HISS + one-dimensional multiphonon theory with HSE06 coupling run on wurtzite aluminum nitride (P63mc, hexagonal), P at the Al position (P_{Al}), M_tot = 1 μ_B at q = -3, M_tot = 0 μ_B at q = -4 (remark: one charge is never the lowest (negative U); an unsure charge correction; the repulsion is overstated; such values missed their lab check badly, and real capture can be far faster) finished: electron-capture cross section of the -3 charge state at 300 K, direct multiphonon process = 1.6e-23 cm²
HSE06 run on quartz (silica) (P3221, trigonal), F-Al pair (F_{i}–Al_{Si}), charge-state-specific ground-state geometry (remark: the pair may not be bound; not checked against measurements) finished: V_rel (q = -2, E_F = VBM) = 39.3 Å³, charge-state -2 relaxation volume, Fermi level pinned to the conduction band edge = 5.6 Å³, linear strain dependence of the formation energy under in-plane biaxial tension on (001), defect charge -2, Fermi level pinned at the valence band edge = -145 meV/%, rate of change of the formation energy with uniaxial-stress tensile strain along [100], q = -2, Fermi energy at the valence band edge, lowest value over orientations = -96 meV/%, strain coefficient of the formation energy (tension positive) for uniaxial loading along [100] with free lateral relaxation, most positive over orientations, charge -2, Fermi level at E_V = -54 meV/%
rev-vdW-DF2 on r²SCAN+rVV10 geometries run on non-crystalline GeSe, reaction Ge-Ge + NH3 → Ge-NH2 + H-Ge of one molecule with one Ge-Ge bond, scission of a representative 2.64 Å Ge–Ge bond, attacked end attached to 2 Se and 1 Ge, leaving end to 2 Se and 2 Ge at 109°, 111° and 131° relative to the scissile bond (remark: barely checked against measurements; a learned potential made the glass; other bonds change too; probably about 0.2 eV too low, to judge by coupled cluster on molecules) finished: activation energy relative to the molecule's lowest-energy state next to the bond = 1.85 eV
RPBE//r²SCAN+rVV10 run on rearranged, initially bare monoclinic ZrO2(001) surface at an adsorbed HBr coverage of 8.4 nm⁻², removal of one surface atom as H2O(g), 1.07 nm² surface cell (remark: not checked against measurements; a rebuilt layer, which a real surface needn't reach; an upper bound) finished: energy of removal at the most favourable site found, using surface ligands where any are needed = 0.01 eV
ωB97M-V/C-PCM//B3LYP-D4 run on Si–Si bond cleavage in the silicon cluster model SiH3-SiH3 by OH⁻ in aqueous solution, no further explicit waters, etchant at 1 mol/L, associative path (remark: this method missed its lab check; with so few waters the separated reactants lie too high, so the etchant seems too reactive) finished: Gibbs free energy of association of the separated reactants into the reactant complex at 25 °C = 17.5 kJ/mol, free-energy difference at 25 °C (first intermediate, an adduct, minus separated reactants) = -48.2 kJ/mol, relative free energy of the bond-cleaved second intermediate bearing a new group on its center (25 °C, sum of isolated reactants set to zero) = -68.6 kJ/mol, G(TS3, H transfer) − G(isolated reactants) at 25 °C = -54.7 kJ/mol, G_rel of the product complex (25 °C, reference: infinitely separated reactants) = -118.7 kJ/mol
ωB97X-D3(BJ) run on homogeneous gas-phase protolytic reaction between Nb(CH3)3Cl2 and N2H4 producing Nb(NH2NH)(CH3)2Cl2 and CH4 finished: Δ_rS(298 K, 1 bar) = -36.6 J/(mol K), change in zero-point energy on reaction = 3.5 kJ/mol
HSE06 on r²SCAN geometries run on amorphous In-Zn mixed oxide with a molar In-to-Zn ratio of 1:1, Zn atom (bonded to 4 O; 3.57 Å from the defect) at an O vacancy (charge +2; the missing O was bonded to 2 In and 2 Zn; nearest metals Zn at 2.4 Å, In at 2.5 Å, Zn at 2.7 Å, In at 2.8 Å and Zn at 2.9 Å) (remark: such values missed their lab check; a learned potential made the glass) finished: electric quadrupole interaction constant C_Q(⁶⁷Zn) = -25.2 MHz
transition-state theory on r²SCAN+rVV10 run on isolated Cu adatom on Ag(111) under 3% biaxial tensile strain (remark: not checked against measurements; only a scale, as the barrier is under 3 kT) finished: adatom hop rate per path along the easy diffusion direction at 100 °C = 1.8e+11 s⁻¹, adatom hop rate per path along the easy diffusion direction at 250 °C = 3.6e+11 s⁻¹, adatom hop rate per path along the easy diffusion direction at 400 °C = 5.4e+11 s⁻¹
r²SCAN+rVV10 on rescaled r²SCAN geometries run on WN (Pm-3m), interstitial B, under 1 bar each of B2H6 and H2, if no compound forms (remark: not checked against measurements; beyond the dilute limit, so only a formal value) finished: log10 of the boron solubility (atoms per host atom) at 100 °C = 9.9, log10 of the boron solubility (atoms per host atom) at 400 °C = 7.3, log10 of the boron solubility (atoms per host atom) at 800 °C = 6.2
transition-state theory on ωB97M-V//r²SCAN+rVV10 run on GaAs(100) (2×2) with As-dimer termination, one H on each dimer, etch step *Ga + *AsH + HCl(g) + H2O(g) → *Ga-Cl + *AsH-H + H2O(g) (HCl splitting its H-Cl bond over Ga and AsH, with H2O as the proton's relay), 1.28 nm² surface cell (remark: not checked against measurements) finished: log10 of the unimolecular rate constant in s⁻¹ at 25 °C, adsorbed state to transition state = -5.7, log10 of the unimolecular rate constant in s⁻¹ at 250 °C, adsorbed state to transition state = 1.4, log10 of the unimolecular rate constant in s⁻¹ at 600 °C, adsorbed state to transition state = 5.2
HSE06 ΔSCF on r²SCAN+rVV10 geometries run on hydroxylated m-HfO2(-111) with terminal and bridging OH coverages of 2.3 and 2.3 nm⁻², O atom (in C3NiO3; bonded to C; one of 3 alike) of the adsorbed product of the step Ni(CO)4 → Ni(CO)3* + CO, adsorbed at an areal density of 0.76/nm² (remark: not checked against measurements; the product may have lower forms; less sure, as electrons probably drifted into a level that the hole pulls down) finished: O 1s core-electron binding energy shift (ΔCEBE) relative to O bound to C in an isolated Ni(CO)4 molecule = -1.52 eV
DLPNO-CCSD(T)/CBS//B3LYP-D4 plus ωB97M-V/SMD solvation run on Ge-O bond rupture in the SiGe-oxide model cluster Ge(OH)3-OSiH3 by the F⁻ anion in aqueous media, 1 explicit waters beyond the reactants, c(etchant) = 1 mol/L, associative (remark: this method missed its lab check; with so few waters the separated reactants lie too high, so the etchant seems too reactive) finished: Gibbs free energy of association of the separated reactants into the reactant complex at 25 °C = -11.8 kJ/mol, Gibbs free energy of the first transition state (Ge-F bond formation) relative to the separated reactants at 25 °C = -2.1 kJ/mol, Gibbs free energy of the intermediate (adduct) relative to the separated reactants at 25 °C = -30.3 kJ/mol, ΔG of TS2 vs. separated reactants (Ge–O cleavage, 25 °C) = 22.1 kJ/mol, G_rel of the product complex (25 °C, reference: infinitely separated reactants) = -14.9 kJ/mol
RPBE ΔSCF on r²SCAN+rVV10 geometries run on clean Ni(111), Mo atom (in ClMoO2; bonded to 2 O and Cl, and to Ni of the surface) of reacted MoO2Cl2 (split into ClMoO2 (on Ni) and Cl (on Ni)), adsorbed at an areal density of 1.20/nm² (remark: its lab check passed, but had no case like this; its calibration, in a metal, may not carry over; other products may be lower; less sure for a transition metal in a compound) finished: Mo 3d5/2 binding energy (referenced to the Fermi level, calibrated to one measured line) = 229.30 eV
ωB97M-V//ωB97X-D3(BJ) run on gas-phase reaction of IrH(PF3)3 with NH3 giving the oxidative-addition product IrH2(NH2)(PF3)3 (remark: this method missed its lab check on transition metals' reaction enthalpies; a species has a lower, rearranged form; strong spin-orbit coupling is left out; the path may end in a higher isomer of the product; a species is a high-lying triplet, not what would really form) finished: ΔH_r(T = 298 K) = 236.8 kJ/mol, ΔG of reaction at 100 °C and 1 bar = 289.6 kJ/mol, ΔG of reaction at 200 °C and 1 bar = 303.7 kJ/mol, ΔG of reaction at 300 °C and 1 bar = 317.5 kJ/mol, ΔG of reaction at 400 °C and 1 bar = 331.1 kJ/mol
PBE0-D3(BJ)/SMD//B3LYP-D4 run on Si nitride Si-N bond cleavage by H2PO4⁻ (Si(NH2)(OH)2-NHSiH3 cluster, aqueous phase), microsolvated by 3 extra waters, 1 mol/L etchant, associative route, not the most favorable path found (remark: this method missed its lab check; ωB97M-V's Si-N barriers are far below those from measured etch rates) finished: Gibbs energy of activation at 25 °C taken as the largest increase from the reactants or any preceding minimum = 42.0 kJ/mol
HSE06 run on 4H-silicon carbide, H-vacancy pair (H_{i}–Va_{Si}), charge-state-specific ground-state geometry (remark: the spin is unsure; not checked against measurements) finished: transition level ε(0/-) measured from the VBM = 1.43 eV, dε(0/-1)/dP, referenced to the VBM = -6 meV/GPa, pressure dependence of the (0/-1) level depth below E_C, d(E_C − E_T)/dP = 9 meV/GPa
r2SCAN run on carbon on the oxygen site with added fluorine near the interface of a-SiO2 on a-InGaZnO4, 1.7 Å from interface 1 on the amorphous InGaZnO4 side (remark: one site in one model; includes a wider rearrangement of the stack; an unsure charge correction; the passivant doesn't stay bonded at the defect; not checked against measurements) finished: energy released on binding a free F atom, with the defect in charge state +4 both before and after = 2.41 eV
r²SCAN+rVV10 run on Ga/V co-substituted ZrO2 (monoclinic, P21/c) with cation fractions of 9.38% and 9.38%, respectively, zero stress, one Zr26Ga3V3O64 special quasirandom structure (SQS) finished: Q_Bader(Ga), mean = 2.01 e, Q_Bader(Zr), mean = 2.68 e, Q_Bader(V), mean = 2.36 e, Q_Bader(O), mean = -1.29 e
r2SCAN run on hafnium silicate (I41/amd, tetragonal), Au at an interstitial site (Au_{i}) (remark: the spin is unsure; a lower state may be missing) finished: number of unpaired spins in charge state +3 = 0.0, number of unpaired spins in charge state +2 = 1, number of unpaired spins in charge state +1 = 0.0, number of unpaired spins in charge state -1 = 0.0, local magnetic moment on the Au atom in charge state +2, within its PAW sphere = 0.44 μB
rev-vdW-DF2 run on SiH2I2* → SiH2I* + I* on Ru/Si-terminated CsCl-type RuSi(110) with 14.4 Si/nm² preadsorbed, surface cell area 0.97 nm² (remark: this method missed its lab check on clean surfaces' barriers; it binds differently on the clean surface; the clean surface's value is doubtful) finished: transition-state destabilization relative to the clean surface, both energies referenced to the gas (positive = less stable) = 1.83 eV
TASK run on N_O defect near the interface of SiO2 with the polar faces of GaN, amorphous SiO2 on GaN(000-1) (N face), interface no. 2, 6.0 Å from the interface into the SiO2, site with 2 Si nearest neighbours (remark: one site in one model; shallow levels aren't counted; includes a wider rearrangement of the stack; a more oxidized form may be more stable) finished: q(E_F = E_VBM), GaN = 3 e, lowest-energy charge state with the Fermi level at the GaN CBM = -1 e
PBEsol run on supported 2-atom Bi cluster on adsorbate-free C54-TiSi2(001), putative ground state, reactive adsorption included (remark: the same calculation in r2SCAN+rVV10 missed its lab check; it reacts with the surface, and a lower structure may well be missing; the thin slab distorts; the surface is metastable, as it has a lower form) finished: binding energy per atom relative to isolated adatoms (positive = bound) = -0.35 eV, E_b = (E_slab + n E_atom − E_cluster/slab)/n = 3.59 eV
PBEsol ΔSCF on r²SCAN+rVV10 geometries run on bare In0.5Ga0.5As(110), O atom (bonded to O, and to Ga and In of the surface) of intact adsorbed O2, coverage 0.69 per nm² (remark: its lab check passed, but had no case like this; the alloy is an ordered stand-in; a bond of the surface opens; less sure, as electrons probably drifted into a level that the hole pulls down) finished: binding energy E_b of the oxygen 1s level with respect to the vacuum level of the surface without adsorbates (calibrated to one measured line) = 536.30 eV
harmonic transition-state theory on rev-vdW-DF2 run on SiH3N(CH3)2* → N(CH3)2* + SiH3* step on Si-terminated tetragonal-phase MoSi2(112) at an Cl pre-coverage of 8.1 nm⁻², surface cell area 1.24 nm² (remark: this method missed its lab check on clean surfaces' barriers; the layer has a lower arrangement that the search missed; the surface itself rearranges; the layer rearranges into a higher form than its reference, and a lower one may exist; may include a further rebuilding of the surface; may be too fast, as any rise to the separated fragments isn't counted) finished: decadic logarithm of the reactive sticking coefficient at 300 °C in the absence of blocking by the layer = -29.9
ωB97X-D3(BJ) run on gaseous Sb(OH)(OiPr)2, name: hydroxodiisopropoxoantimony finished: Hirshfeld atomic charge of Sb = 0.59 e, Hirshfeld charge of the hydroxo ligand = -0.20 e, least positive Hirshfeld charge on one isopropoxo ligand = -0.20 e, most positive Hirshfeld charge on one isopropoxo ligand = -0.19 e
r²SCAN+rVV10//rev-vdW-DF2 run on the reaction SiH4* → SiH3* + H* on Si-terminated TaSi2(10-12) precovered with 7.9 CH3 per nm², 1.53 nm² cell (remark: the same calculation in rev-vdW-DF2 missed its lab check on clean surfaces' barriers; the surface itself rearranges; the layer rearranges into a higher form than its reference, and a lower one may exist; it may split as it lands; the layer has a lower arrangement that the search missed) finished: reaction barrier measured from the adsorbed reactant = 0.26 eV
G0W0@ωB97X-D3(BJ)//ωB97X-D3(BJ) run on gaseous BH(NHMe)2, name: bis(methylamino)borane (remark: not checked against measurements) finished: electron binding energy of occupied level 11, numbered downward from the highest with degenerate levels taken together = 21.9 eV, electron binding energy of occupied level 12, numbered downward from the highest with degenerate levels taken together = 22.1 eV, electron binding energy of occupied level 13, numbered downward from the highest with degenerate levels taken together = 27.1 eV, electron binding energy of occupied level 14, numbered downward from the highest with degenerate levels taken together = 27.8 eV
HSE06 on r²SCAN geometries run on amorphous mixed oxide of indium, gallium and zinc in the atomic proportions 3:1:1, H atom (neighbours Zn at 1.74 Å (which has 3 O), In at 1.93 Å (5 O); nearest O at 2.46 and 2.49 Å) at an O vacancy holding one H (charge 0; as H on metal; the missing O was bonded to 2 In and 1 Zn; nearest metals In at 1.9 Å, Zn at 2.0 Å, In at 2.5 Å, Ga at 3.3 Å and In at 3.5 Å) (remark: a learned potential made the glass; it may ionize in a larger cell; this form is never the stable one in HSE06) finished: integrated s spin density within the atom's PAW sphere = 0.016 electrons
rev-vdW-DF2 run on bare Mo(110), ordered monolayer of the alcohol C4H10O (R-OH → RO* + ½ H2, R = butyl), 4.09 molecules per nm², 2 per cell (remark: this kind of calculation missed its lab check; such changes were mostly too negative) finished: work function shift ΔΦ on coating = -1.97 eV
r2SCAN run on Nb4N3 (I4/mmm), dissolved Os, rich limits set by the pure elements or spontaneous vacancies, ignoring other compounds (remark: this method missed its lab check) finished: activation energy for Nb-vacancy-mediated diffusion at equilibrium under Nb-rich conditions, referenced to the most stable site = 4.68 eV, equilibrium activation energy for diffusion by the Nb vacancy mechanism, relative to its most stable site (N-rich limit) = 3.06 eV
rev-vdW-DF2 run on gaseous OsC10H17, the monomer of Os2(C5Me5)2H4, of the crystal in space group P2/c, Z = 2 (primitive cell) finished: dipole moment = 3.91 D, smallest harmonic vibrational wavenumber ν̃_min = 47 1/cm
PBEsol run on Au_2 on clean RuO2(110), most favorable lying-down configuration (remark: the slab's magnetism may be an artefact) finished: shortest Au-Au distance in the cluster = 2.50 Å, shortest distance to a surface O atom = 2.12 Å, sum of the Bader charges of the cluster atoms = 0.27 e, net Hirshfeld spin moment of the cluster = 0.0 μB, adhesion energy from a single-point free-cluster reference at the supported geometry (positive if bound) = 2.82 eV